DFT results

A Ga dopant on a Sn site (site 2 of 4) in Sn2GeSi2 in P1 (substitution level 1/12) was studied in DFT-LDA (remark: doubtful: it includes the strain energy of another functional's geometry), where its energy of substitution equals -0.1 eV.